First-principles data

| Crystal | System | Theory | Remark | Most stable charge state over the full EF range of the a-InGaZnO4 bandgap [e] |
|---|---|---|---|---|
| regular Ga atom (as a self-trapping site) near the interface of amorphous SiO2 on amorphous InGaZnO4 (model 2) | 4.2 Å into the amorphous InGaZnO4 from interface 1, at a site bonded to 4 O | TASK | one site in one model; shallow levels aren't counted | 0.00 |